{"compound": "Ga2AgPt2", "space_group": "P-3m1", "method": "AM05", "remark": "without LO-TO splitting", "maximum zone-center phonon frequency (no LO-TO splitting) [cm^-1]": 218}